We ran DFT-PBEsol on Al5PAs4 in R3m and found that its minimum optical phonon frequency ω_min at the Γ point (imaginary modes negative) is 51.74 cm⁻¹. When PtAgSn2 in #164 is calculated with PET-OMat-S (machine-learned potential), the minimum optical phonon frequency ω_min at the Γ point (imaginary modes negative) is 60.66 cm⁻¹. We ran PET-MAD-S 1.6 (machine-learned potential) on BaLi4La in #216 and found that its minimum optical phonon frequency ω_min at the Γ point (imaginary modes negative) is 70.70 cm⁻¹. When Ta3Mo2CrN6 in #12 is calculated with PET-OMat-S (machine-learned potential), the minimum optical phonon frequency ω_min at the Γ point (imaginary modes negative) is 110.7 cm⁻¹. When BaSrTiSnO6 in I-4 is calculated with SevenNet-l3i5 (machine-learned potential), the minimum optical phonon frequency ω_min at the Γ point (imaginary modes negative) is 18.11 cm⁻¹. When Ge3SiO8 in C2 (+1.6% biaxial strain in the (010) plane) is calculated with DFT-PBE, the minimum optical phonon frequency ω_min at the Γ point (imaginary modes negative) is 54.74 cm⁻¹, the ε∞ (isotropic average) is 2.677 and the mean long-wavelength refractive index is 1.636. When ZrSSe in #12 (under uniaxial strain of +1.5% in the [010] direction) is calculated with PBE+D3(BJ), the minimum optical phonon frequency ω_min at the Γ point (imaginary modes negative) is 65.64 cm⁻¹. We ran DFT (LDA) on Ga2NP in #115 and found that its minimum optical phonon frequency ω_min at the Γ point (imaginary modes negative) is 129.4 cm⁻¹. We ran DFT-PBE on PbCu2O2 in #141 and found that its minimum optical phonon frequency ω_min at the Γ point (imaginary modes negative) is -179.1 cm⁻¹. When Sn2GeSi in #115 ((001) in-plane biaxial strain of -1.5%) is calculated with GFN1-xTB (tight binding), the minimum optical phonon frequency ω_min at the Γ point (imaginary modes negative) is 15.58 cm⁻¹. When Cs3IBr2 in #187 is calculated with PET-MAD-S 1.6 (machine-learned potential), the minimum optical phonon frequency ω_min at the Γ point (imaginary modes negative) is 31.71 cm⁻¹. We ran MACE-MPA-0 (machine-learned potential) on BaSnTi2O6 in #25 and found that its minimum optical phonon frequency ω_min at the Γ point (imaginary modes negative) is 86.88 cm⁻¹. When HgZnSeTe in #160 is calculated with PET-MAD-S 1.6 (machine-learned potential), the minimum optical phonon frequency ω_min at the Γ point (imaginary modes negative) is 31.42 cm⁻¹. We ran PET-MAD-S 1.6 (machine-learned potential) on rock-salt ZrN ((001) in-plane biaxial strain of -1.2%) and found that its minimum optical phonon frequency ω_min at the Γ point (imaginary modes negative) is 467.0 cm⁻¹. We ran rigid-ion Morse (force field) on SnGeSiO6 in #3 and found that its minimum optical phonon frequency ω_min at the Γ point (imaginary modes negative) is -37.50 cm⁻¹. We ran r2SCAN+rVV10 on HfPtS2Se2 in Pm (+6.75% shear strain between [010] and [100]) and found that its minimum optical phonon frequency ω_min at the Γ point (imaginary modes negative) is 67.43 cm⁻¹. When WMoSe4 in #59 (-4.5% uniaxial deformation along [001], cell otherwise fixed) is calculated with GFN1-xTB (tight binding), the minimum optical phonon frequency ω_min at the Γ point (imaginary modes negative) is 24.00 cm⁻¹. When NbNF in Pmn21 is calculated with SevenNet-0 (machine-learned potential), the minimum optical phonon frequency ω_min at the Γ point (imaginary modes negative) is 96.46 cm⁻¹. We ran PET-OMAD-S (machine-learned potential) on an isolated sheet of W2Se3S (strained -2% along both in-plane axes) and found that its minimum optical phonon frequency ω_min at the Γ point (imaginary modes negative) is 97.18 cm⁻¹. We ran PET-OMat-S (machine-learned potential) on RuCuAl2 in P4/mmm (-3% biaxial strain in the (100) plane, other dimensions held) and found that its minimum optical phonon frequency ω_min at the Γ point (imaginary modes negative) is 159.9 cm⁻¹. We ran DFT-PBE on HfO2 in #137 and found that its minimum optical phonon frequency ω_min at the Γ point (imaginary modes negative) is 54.64 cm⁻¹. When CaF2-type NiSi2 (-3% uniaxial deformation along [001], cell otherwise fixed) is calculated with DFT-PBEsol, the minimum optical phonon frequency ω_min at the Γ point (imaginary modes negative) is 326.6 cm⁻¹. When Pb2AsNbO6 in #25 is calculated with SevenNet-l3i5 (machine-learned potential), the minimum optical phonon frequency ω_min at the Γ point (imaginary modes negative) is -288.7 cm⁻¹. We ran SevenNet-0 (machine-learned potential) on Ge2ZrSnO6 in #107 and found that its minimum optical phonon frequency ω_min at the Γ point (imaginary modes negative) is -261.1 cm⁻¹. We ran DFT (LDA) on AlAsO4 in #82 and found that its minimum optical phonon frequency ω_min at the Γ point (imaginary modes negative) is 149.5 cm⁻¹. We ran DFT-PBEsol on HgZn4S5 in #160 and found that its minimum optical phonon frequency ω_min at the Γ point (imaginary modes negative) is 27.16 cm⁻¹. We ran PET-OMat-S (machine-learned potential) on In6AlSb2As5 in #8 and found that its minimum optical phonon frequency ω_min at the Γ point (imaginary modes negative) is 35.13 cm⁻¹. We ran PET-OMat-S (machine-learned potential) on CsPbBrCl2 in #123 and found that its minimum optical phonon frequency ω_min at the Γ point (imaginary modes negative) is -28.09 cm⁻¹. When Hf2ZrTiS8 in #10 (under uniaxial strain of +4.5% in the [010] direction) is calculated with PBE+D3(BJ), the minimum optical phonon frequency ω_min at the Γ point (imaginary modes negative) is -56.88 cm⁻¹. When KBaZrNbO6 in #216 ((001) in-plane biaxial strain of +0.8%) is calculated with DFT-PBEsol, the minimum optical phonon frequency ω_min at the Γ point (imaginary modes negative) is 65.00 cm⁻¹, the ε∞ (isotropic average) is 5.373, the mean long-wavelength refractive index is 2.318 and the birefringence Δn (ne − no) is 0.001. When GeSi3 in #160 ((0001) in-plane biaxial strain of +1.5%) is calculated with DFT-PBEsol, the minimum optical phonon frequency ω_min at the Γ point (imaginary modes negative) is 89.93 cm⁻¹. When Al2NP in #156 (+2.4% uniaxial deformation along [1-100], cell otherwise fixed) is calculated with DFT-PBE (remark: doubtful: the k-mesh, or the interpolation on it, may be too coarse), the minimum optical phonon frequency ω_min at the Γ point (imaginary modes negative) is 147.6 cm⁻¹.